Simulation summary

HSE06 run on diamond (carbon), oxygen on a lattice site neighboring germanium on a lattice site (OC–GeC), charge -1, spin 1/2, about C1 symmetry, nucleus: C with 3 C at 1.48 to 1.49 Å, with the most spin finished: A_iso(¹³C) = 161 MHz, axial component b of the carbon-13 hyperfine tensor (A∥ = a + 2b) = 73.3 MHz, Voronoi spin population of the atom = 0.617 electrons, s-orbital spin population in the atom's PAW sphere = 0.035 electrons, site-projected net spin of p character (PAW sphere) = 0.398 electrons
HSE06 run on 4H-silicon carbide (#186), magnesium substituting for silicon neighboring gallium substituting for silicon (MgSi–GaSi), 4H polytype, charge -1, spin 1, on the hexagonal site of Si and the quasi-cubic site of Si, about C1 symmetry, nucleus: C with 2 Si at 1.81 to 1.82 Å, 1 Ga at 1.98 Å and 1 Mg at 2.11 Å, with the most spin (remark: the ground state is unsure) finished: A_iso(¹³C) = 23.1 MHz, axial component b of the carbon-13 hyperfine tensor (A∥ = a + 2b) = 26.3 MHz, Voronoi spin population of the atom = 0.567 electrons, s-orbital spin population in the atom's PAW sphere = 0.017 electrons, site-projected net spin of p character (PAW sphere) = 0.305 electrons